First-principles data

Crystal & System & Theory & Remark & Transition level above valence band of 4H-SiC (0/-1) [eV] \\
\hline
hydrogen interstitial (H_i) in the vicinity of the SiO$_2$–4H-SiC(11$\bar{2}$0) interface & 4.3 Å inside a-SiO$_2$ from interface 1, coordinated by 1 O (q = +1) or 1 Si (q = -1) & DFT-r2SCAN & one site in one model; a metastable level in HSE06; its rebonding leaves an atom further out short of a bond; the H stays a proton, with its electrons on the stack's own atoms; the same calculation in HSE06 missed its lab check & 1.59 \\